Formula & Symmetry & Case & Functional & Remark & Result \\
\hline
Heusler ScCu2Ga & Fm-3m & - & r2SCAN meta-GGA & - & density of states within about 0.2 eV of the Fermi level 0.317 states/eV per atom; mean Fermi velocity 6.461 10⁵ m/s; Drude plasma energy (mean over directions) 5.097 eV; resistivity times mean free path, ρλ (mean over directions) 13.02 10⁻¹⁶ Ω m² \\
InSb$_{3}$STe$_{2}$Se$_{3}$ & Cm, #8 & - & rVV10 & - & highest zone-centre vibration of the computed cell 191.0 cm⁻¹; energy of mixing from InSb3STe5 and InSb3SSe5 in the Cm structure -1.779 meV/atom \\
ZrTi5Sn2 & I4/mmm & - & OFR2 & doubtful: the cell and its end members may not have kept one structure & energy of mixing from Ti3Sn and Zr3Sn in the Pm-3m structure 20.84 meV/atom \\
ZnPt$_{2}$CaSr & Imm2, #44 & - & PET-OMat-S (machine-learned potential) & - & lowest optical phonon at the zone centre (negative if imaginary) 78.52 cm⁻¹ \\
SrOBr & C2/m & - & rVV10 & - & volume 24.7 Å³/atom \\
NbNi4 & I4/m & - & DFT-LDA & - & volume 11.3 Å³/atom \\
Fr$_{2}$AsOCl$_{4}$F & I4mm, #107 & -2.4% strain applied along the [001] axis & HSE06 hybrid DFT & without LO-TO splitting & top optical phonon 873 cm-1 \\
AlGa$_{4}$In$_{2}$AsSb$_{6}$ & Cm, #8 & - & PET-MAD-S 1.6 (machine-learned potential) & - & energy of formation -0.26 eV/atom \\